Compound & Case & Functional & Remark & Core-level O 1s binding-energy shift (relative to its element's mean in the defect-free film) [eV] \\
\hline
amorphous InGaZnO4 of low density (5.53 g/cm³) & O atom (neighbours Ga at 1.85 Å (which has 4 O), Zn at 2.03 Å (3 O), In at 2.07 Å (5 O); 3.57 Å from the defect) at an O vacancy holding one H (charge +1; as H on metal; the missing O was bonded to 3 In and 1 Zn; nearest metals In at 1.8 Å, In at 2.5 Å, In at 2.8 Å, In at 2.9 Å and Zn at 3.0 Å) & LAK ΔSCF on r2SCAN geometries & not checked against measurements; a learned potential made the glass; without the cell's charged background, about 0.2 eV higher per unit of positive charge & -0.18 \\